Calculated properties

Ag4Au2Bi3 (C2/m) by DFT (r2SCAN) -> 450 nm reflectance 65 %, 550 nm reflectance 66 %, 633 nm reflectance 67 %, 650 nm reflectance 68 %